Simulation summary

With r²SCAN+rVV10, we obtain for the reaction O-NbF4* + H2O → O-NbF3(OH)* + HF (co-reactant's ligand exchange; following O-H* + NbF5 → O-NbF4* + HF; the grafted Nb is bonded to one O and one OH of the surface) on α-cristobalite SiO2(101) with 4.9 single silanols per nm² (1.63 nm² cell) (remark: this method missed its lab check on barriers) an activation barrier (from the adsorbed state) of 0.88 eV, a transition-state energy (relative to the separated reactants) of -0.09 eV, a reverse barrier (from the adsorbed products) of 0.02 eV and an overall barrier (largest rise from any state to a later one, desorption included) of 1.43 eV.
Calculations on the etch step (*Ge)GeH(OH)2 → *GeH + Ge(OH)2(g) (Ge(OH)2 leaving) on slab of Ge(111) whose top-layer atoms are each capped with one H (1.25 nm² slab model) with rev-vdW-DF2//r²SCAN+rVV10 (remark: r2SCAN+rVV10 missed its lab check on barriers) yield an activation barrier of 1.68 eV and a reverse barrier (from the adsorbed products) of 1.25 eV.
Calculations on the etch step (*Si)SiCl3 + *Ge-Cl → *Si-*Ge + SiCl4(g), where the two that stay were already bonded before the step (SiCl4 leaving, with a neighbour's Cl; once the site has reacted with 2 HCl) on Cl-terminated Si0.5Ge0.5(100)-(2×1) with one Cl per dimer atom (reactant geometry at the Si center: r(Si-Cl) = 2.04, 2.04, 2.04 Å, r(Si-Si) = 2.38 Å, the 2.38 Å bond dissociates, in-plane cell area 1.22 nm²) with RPBE//r²SCAN+rVV10 (remark: r2SCAN+rVV10 missed its lab check on barriers; includes the strain of a crowded layer; one random arrangement of the alloy) yield an activation barrier of 0.75 eV.
Calculations on the reaction H2O → OH* + H* (dissociative adsorption) on clean (0001) surface of Re (lateral cell area of 1.05 nm²) with r²SCAN+rVV10 (remark: this method missed its lab check on barriers) yield an activation barrier (from the adsorbed state) of 0.78 eV, a transition-state energy (relative to the separated reactants) of 0.07 eV and a reverse barrier of 1.86 eV.
With RPBE//r²SCAN+rVV10, we obtain for the reaction O-In(NMe2)2* + H2O → O-In(NMe2)(OH)* + HNMe2 (co-reactant's ligand exchange; following O-H* + In(NMe2)3 → O-In(NMe2)2* + HNMe2; the grafted In is bonded to two O of the surface) on hydroxylated (111) surface of bixbyite-type In2O3, bearing 3.4 bridging OH groups per square nanometre (lateral cell area of 1.78 nm²) (remark: r2SCAN+rVV10 missed its lab check on barriers; a higher saddle may lie on the way; the barrier may be largely the molecule's release from another site) an activation barrier (largest rise from a minimum to a saddle) of 0.49 eV, a transition-state energy (relative to the separated reactants) of -0.16 eV, a reverse barrier (largest rise from a minimum to a saddle) of 0.19 eV and an overall barrier (largest rise from any state to a later one, desorption included) of 0.49 eV.
Calculations on the reaction N-H* + SiMe3(NC4H8) → N-SiMe3* + pyrrolidine (first ligand exchange) on β-Si3N4(0001) with 6.0 NH2 and 6.0 NH per nm² (1.50 nm² cell) with RPBE//r²SCAN+rVV10 (remark: r2SCAN+rVV10 missed its lab check on barriers) yield an activation barrier (largest rise from a minimum to a saddle) of 2.21 eV and a reverse barrier (largest rise from a minimum to a saddle) of 2.13 eV.
With HSE06-D3(BJ)//r²SCAN+rVV10, we obtain for the reaction H2(g) + CH3* → H* + CH4(g) (exchange with a surface group; the molecule's H atom bonds to the surface group's C atom, and the rest of the molecule stays on the surface) at a surface In atom on otherwise unpassivated InAs(110) surface (neighbouring As capped by H, 1.57 nm² simulation cell) (remark: not checked against measurements) an activation barrier (from the adsorbed state) of 1.35 eV, a transition-state energy (relative to the separated reactants) of 1.23 eV, a reverse barrier (from the adsorbed products) of 1.59 eV and an overall barrier (largest rise from any state to a later one, desorption included) of 1.35 eV.
Calculations on the ligand transfer O* + TiF4 → O-TiF3* + F*, which hands F to a top Al atom (originally bonded to 3 O) on bare amorphous Al2O3 surface (A = 1.11 nm² per surface cell) with RPBE//r²SCAN+rVV10 (remark: not checked against measurements; a higher saddle may lie on the way; one patch of a glass that a learned potential made) yield an activation barrier (from the adsorbed state) of 0.70 eV and a transition-state energy (relative to the separated reactants) of -0.70 eV.
With HSE06-D3(BJ)//r²SCAN+rVV10, we obtain for the reaction O-H* + Hf(NMe2)4 → O-Hf(NMe2)3* + HNMe2 (first ligand exchange) on GaAs(110) surface terminated by one OH per top-layer Ga and one H per top-layer As (lateral cell area of 1.35 nm²) (remark: r2SCAN+rVV10 missed its lab check on barriers; a barrierless path may exist; a lower path may exist; a more strongly bound state lies off this path) an activation barrier (from the adsorbed state) of 0.04 eV.
Calculations on the ligand transfer F* + SiFCl3 → Cl* + SiF2Cl2, which hands Cl to a top Hf atom (originally bonded to 5 F and 3 O) on fluorine-terminated m-HfO2(-111) with a F surface density of 18.3 nm⁻² (A = 1.31 nm² per surface cell) with RPBE//r²SCAN+rVV10 (remark: r2SCAN+rVV10 missed its lab check on barriers; the barrier may be largely the molecule's release from another site; the starting site has a lower form; the surface is metastable, as it has a lower form) yield an activation barrier (from the adsorbed state) of 1.25 eV, a transition-state energy (relative to the separated reactants) of 1.76 eV and a reverse barrier (from the adsorbed products) of 0.47 eV.
Calculations on the reaction O-H* + SiH3(NiPr2) → O-SiH3* + HNiPr2 (first ligand exchange) on hydroxylated anatase-phase TiO2 (001), terminal OH site density 4.7 per nm² (lateral cell area of 1.28 nm²) with rev-vdW-DF2//r²SCAN+rVV10 (remark: r2SCAN+rVV10 missed its lab check on barriers; a barrierless path may exist; a higher saddle may lie on the way; the saddle covers only a later part of the step) yield an activation barrier (from the start of the path) of 0.08 eV, a transition-state energy (relative to the separated reactants) of -0.82 eV and an overall barrier (largest rise from any state to a later one, desorption included) of 0.34 eV.
Calculations on the reaction N-H* + ZrCl4 → N-ZrCl3* + HCl (first ligand exchange) on AlN(10-10) surface with one NH2 bonded to each topmost Al atom and one H to each topmost N atom (lateral cell size 0.93 nm²) with RPBE//r²SCAN+rVV10 (remark: r2SCAN+rVV10 missed its lab check on barriers; other bonds change too) yield an activation barrier (largest rise from a minimum to a saddle) of 0.52 eV, a transition-state energy (relative to the separated reactants) of 0.16 eV, a reverse barrier (largest rise from a minimum to a saddle) of 0.55 eV and an overall barrier (largest rise from any state to a later one, desorption included) of 0.94 eV.
With HSE06-D3(BJ)//r²SCAN+rVV10, we obtain for the etch step *Ga + *NH2 + HF(g) + H2O(g) → *Ga-F + H2O(g) + NH3(g) (HF turning NH2 into NH3, with H2O as the proton's relay) on GaN(0001), with NH2 on three in four of the top Ga atoms and NH3 on the rest (1.05 nm² cell) (remark: not checked against measurements; the polar slab has an unscreened field) an activation barrier (from an intermediate) of 1.46 eV, a transition-state energy (relative to the separated reactants) of 0.16 eV and a reverse barrier (from an intermediate) of 0.77 eV.
With RPBE//r²SCAN+rVV10, we obtain for the reaction Cl* + H* → HCl(g) (recombinative desorption) at two top atoms that face each other across a trough (Si-Cl and Si-H) on H/Si(110) surface, H-covered everywhere but the reaction site (lateral cell area of 1.25 nm²) (remark: r2SCAN+rVV10 missed its lab check on barriers) an activation barrier of 2.71 eV, a reverse barrier (from the adsorbed products) of 0.10 eV and an overall barrier (largest rise from any state to a later one, desorption included) of 2.71 eV.
Calculations on the reaction OH* + H2S → SH* + H2O (surface group's replacement) on hydroxylated wz-ZnO(0001) with 5.6 bridging OH per nm² (lateral cell area of 1.08 nm²) with RPBE//r²SCAN+rVV10 (remark: not checked against measurements; a barrierless path may exist; a higher saddle may lie on the way; the polar slab has an unscreened field; the product isn't quite the equation's; the saddle covers only a later part of the step) yield an activation barrier (from the start of the path) of 0.40 eV and a transition-state energy (relative to the separated reactants) of -0.79 eV.
Calculations on the ligand transfer F* + AlCl2(CH3) → Cl* + AlFCl(CH3), which hands Cl to a top Li atom (originally bonded to 5 F) on LiF(100) facet (A = 1.18 nm² per surface cell) with rev-vdW-DF2//r²SCAN+rVV10 (remark: r2SCAN+rVV10 missed its lab check on barriers; a higher saddle may lie on the way; a lower path may exist) yield an activation barrier (from the adsorbed state) of 0.95 eV, a transition-state energy (relative to the separated reactants) of -0.45 eV, a reverse barrier (from the adsorbed products) of 0.82 eV and an overall barrier (largest rise from any state to a later one, desorption included) of 1.51 eV.
Calculations on the reaction Ca-O + NH3 → Ca-NH2 + H-O of one molecule with one Ca-O bond in amorphous CaMgSi2O6 (at the bond with the lowest transition state found) with PBE0-D3(BJ) on r²SCAN+rVV10 geometries (remark: barely checked against measurements; a learned potential made the glass; probably about 0.2 eV too low, to judge by coupled cluster on molecules; the search is unsure in glasses with a metal; the attacked bond doesn't fully break; includes the molecule's move from another atom, where it may react more easily) yield an activation barrier (from the molecule's lowest state beside the bond) of 1.08 eV.
With r²SCAN+rVV10, we obtain for the reaction As-Se + HCl → As-Cl + H-Se of one molecule with one As-Se bond in glassy As2Se3 (averaged over 3 representative bonds) (remark: barely checked against measurements; a learned potential made the glass; probably about 0.2 eV too low, to judge by coupled cluster on molecules; many such bonds gave no path; at some sites a higher saddle may lie on the way) an activation barrier (from the molecule's lowest state beside the bond) of 0.57 eV.
Calculations on the etch step *Sn + *OH + HBr(g) → *Sn-Br + H2O(g) (HBr turning OH into H2O) on hydroxylated rutile SnO2(110), with 4.7 terminal OH and 4.7 bridging OH per nm² (1.29 nm² slab model) with RPBE//r²SCAN+rVV10 (remark: not checked against measurements; a higher saddle may lie on the way; a lower path may exist; may be too low, as electrons may enter the slab's coarsely sampled conduction band; sensitive to the slab's thickness; the saddle covers only a later part of the step) yield an activation barrier (from the start of the path) of 0.75 eV.
With rev-vdW-DF2 on r²SCAN+rVV10 geometries, we obtain for the reaction Ge-Ge + NH3 → Ge-NH2 + H-Ge of one molecule with one Ge-Ge bond in glassy GeSe (chosen typical bond 2.6 Å, attacked Ge 3×Se + 1×Ge, leaving Ge 2×Se + 1×Ge at 94°, 103° to the bond) (remark: barely checked against measurements; a learned potential made the glass; other bonds change too; probably about 0.2 eV too low, to judge by coupled cluster on molecules; includes the molecule's move from another atom, where it may react more easily; the attacked bond doesn't fully break) an activation barrier (from the molecule's lowest state beside the bond) of 1.96 eV.
Calculations on the reaction GaCH3(g) + H* → GaH(CH3)* (insertion in a surface bond) at a surface Sn atom next to Ge on hydrogen-passivated germanium (001) surface with 2×1 periodicity (lateral cell area of 2.56 nm²) with RPBE//r²SCAN+rVV10 (remark: not checked against measurements) yield an activation barrier (from the adsorbed state) of 0.27 eV, a transition-state energy (relative to the separated reactants) of 0.28 eV and a reverse barrier of 1.29 eV.
Calculations on the reaction N-H* + Ta(NMe2)5 → N-Ta(NMe2)4* + HNMe2 (first ligand exchange) on TiN(111) terminated by a full NH layer at the next N lattice sites (lateral cell area of 0.93 nm²) with rev-vdW-DF2//r²SCAN+rVV10 (remark: r2SCAN+rVV10 missed its lab check on barriers; crowded by its periodic images; the path was followed in a higher electronic state) yield an activation barrier (from the adsorbed state) of 2.02 eV, a transition-state energy (relative to the separated reactants) of 1.21 eV and a reverse barrier (from an intermediate) of 0.15 eV.
With RPBE//r²SCAN+rVV10, we obtain for the reaction SiH3* → SiH2* + H* (decomposition of an adsorbed fragment; the group's H moves to a surface Si atom that is bonded to its site) at the two atoms of one dimer (Si-SiH3 and bare Si) on otherwise H-covered 2×1 surface of 3C-SiC(001) (lateral cell area of 1.52 nm²) (remark: r2SCAN+rVV10 missed its lab check on barriers) an activation barrier of 1.08 eV and a reverse barrier of 1.00 eV.
Calculations on the ligand transfer F* + BBr3 → Br* + BFBr2, which hands Br to a top Ga atom (originally bonded to 5 F) on fivefold site on the (01-12) surface of GaF3 (A = 2.01 nm² per surface cell) with r²SCAN+rVV10 (remark: this method missed its lab check on barriers; a lower path may exist; the saddle may be that of another motion) yield an activation barrier (from the adsorbed state) of 0.14 eV, a transition-state energy (relative to the separated reactants) of -1.16 eV and a reverse barrier (from the adsorbed products) of 0.13 eV.
With r²SCAN+rVV10, we obtain for the reaction Si-N + CH3OH → Si-OCH3 + H-N of one molecule with one Si-N bond in a-SiBCN containing 8 at.% H (Si28B24N54C8H10 cell) (for the bond with the lowest-lying transition state identified) (remark: barely checked against measurements; the glass is a bond-switching model; this glass's gap and easiest reactions may be those of defects; probably about 0.2 eV too low, to judge by coupled cluster on molecules) an activation barrier (from the molecule's lowest state beside the bond) of 0.43 eV.
Calculations on the reaction OMe* + H* → MeOH (ligand's removal by adsorbed hydrogen; following MeOH → OMe* + H*) on bare Pt(111) (1.07 nm² cell) with rev-vdW-DF2//r²SCAN+rVV10 (remark: not checked against measurements; its electronic state is in doubt) yield an activation barrier of 0.22 eV, a reverse barrier (from the adsorbed products) of 0.80 eV and an overall barrier (largest rise from any state to a later one, desorption included) of 0.53 eV.
With HSE06-D3(BJ)//r²SCAN+rVV10, we obtain for the ligand transfer F* + SiBr4 → Br* + SiFBr3, which hands Br to a top Zn atom (originally bonded to 5 F) on ZnF2(110) (1.65 nm² cell) (remark: r2SCAN+rVV10 missed its lab check on barriers) an activation barrier (from the adsorbed state) of 0.69 eV, a transition-state energy (relative to the separated reactants) of -0.23 eV and a reverse barrier (from the adsorbed products) of 1.10 eV.
With r²SCAN+rVV10, we obtain for the reaction O-H* + O-SiH2I* → (O)2SiH2* + HI (later ligand exchange; following O-H* + SiH2I2 → O-SiH2I* + HI; the grafted Si is bonded to one O of the surface) on amorphous InGaZnO4 with 6.9 OH groups per square nanometer (lateral cell area of 1.16 nm²) (remark: this method missed its lab check on barriers; one patch of a glass that a learned potential made; the forward barrier counts from a state in which a bond has already changed; the saddle may be that of another motion) an activation barrier (from an intermediate) of 0.61 eV, a reverse barrier (from an intermediate) of 1.07 eV and an overall barrier (largest rise from any state to a later one, desorption included) of 0.99 eV.